Calculated properties

Crystal, System, Functional, Remark, Result
"amorphous SiO2 with 4.1 OH per nm², carrying the product of Ru(chd)(CO)3 → Ru(chd)(CO)2* + CO", "reaction Ru(chd)(CO)2* + H2 → Ru(chd)(CO)2(H2) (which leaves the surface), 1.45 nm² cell", rev-vdW-DF2//r2SCAN+rVV10, not checked against measurements; a higher saddle may lie on the way; one patch of a glass that a learned potential made; the precursor's own reaction is doubtful; the slab has a lower form, activation barrier from the adsorbed state 0.20 eV; apparent activation energy relative to the separated reactants 0.21 eV; largest barrier from a minimum on the path itself 0.27 eV
otherwise H-terminated Si(001)-(2×1) with nonrebonded SB steps, "reaction CH3* + H* → CH4(g) (recombinative desorption) at two neighbouring atoms of a step's edge (Si-CH3 and Si-H), surface supercell of 4.73 nm²", r2SCAN+rVV10, "this method missed its lab check on barriers; a spin crossing wasn't calculated; a state with two lone dangling bonds may have a lower, spin-polarized form", activation energy E_a 2.99 eV
H-passivated Si(001)-(2×1), "reaction SiHCl3(g) + H* → SiHCl2* + HCl(g) (exchange with a surface group; the two bonds swap partners) at a surface Ge atom next to Si, surface supercell of 2.36 nm²", HSE06-D3(BJ)//r2SCAN+rVV10, not checked against measurements, "activation energy from the adsorbed state 1.75 eV; TS energy vs. separated reactants 1.34 eV; backward barrier from the adsorbed products 1.31 eV; energetic span δE, max(E_j − E_i) with state j after state i, desorption included 1.75 eV"
β-Si3N4(0001) with 6.0 NH2 and 6.0 NH per nm², "etch step (*N)Si(OH)3 + HF(g) → *NH + SiF(OH)3(g) (HF breaking the last Si-N back bond; once the site has reacted with 2 H2O), 1.50 nm² cell", r2SCAN+rVV10, this method missed its lab check on barriers; a higher saddle may lie on the way; a lower path may exist, activation energy from the adsorbed state 1.32 eV; E_TS relative to the separated reactants 0.36 eV; backward barrier from the adsorbed product state 2.17 eV
otherwise H-covered 4H-SiC(000-1), "reaction PH2* → PH* + H* (decomposition of an adsorbed fragment; the group's H moves to a surface C atom that is two bonds from its site) at two neighbouring top atoms (C-PH2 and bare C), surface supercell of 0.98 nm²", HSE06-D3(BJ)//r2SCAN+rVV10 with a ωB97M-V cluster correction, r2SCAN+rVV10 missed its lab check on barriers, activation energy E_a 0.66 eV; barrier for the reverse reaction 1.66 eV
amorphous WO3 with 4.1 OH per nm² (a model of tungsten's native oxide), "reaction O-H* + Hf(MeCp)2Me2 → O-Hf(MeCp)2Me* + CH4 (Hf(MeCp)2Me2 = dimethylbis(methylcyclopentadienyl)hafnium), 1.46 nm² cell", rev-vdW-DF2//r2SCAN+rVV10, r2SCAN+rVV10 missed its lab check on barriers; one patch of a glass that a learned potential made, activation barrier from the adsorbed state 0.26 eV; apparent activation energy relative to the separated reactants -0.61 eV
clean GaAs(001)-(2×4)β2, "reaction H2O(g) → OH* + H* (dissociative adsorption) at the two atoms of one dimer (bare As and bare As), dimer of the uppermost layer, lateral cell area of 2.55 nm²", RPBE//r2SCAN+rVV10, r2SCAN+rVV10 missed its lab check on barriers, activation energy from the adsorbed state 2.52 eV; TS energy vs. separated reactants 2.23 eV; barrier for the reverse reaction 0.78 eV
a-Al2O3 with an OH site density of 7.2 sites/nm², "reaction O-H* + SiMe3Cl → O-SiMe3* + HCl (SiMe3Cl = chlorotrimethylsilane), supercell area of 1.11 nm²", rev-vdW-DF2//r2SCAN+rVV10, r2SCAN+rVV10 missed its lab check on barriers; a lower path may exist; one patch of a glass that a learned potential made; other bonds change too; the slab has a lower form, activation barrier from the adsorbed state 0.49 eV; apparent activation energy relative to the separated reactants -0.17 eV; largest barrier from a minimum on the path itself 0.63 eV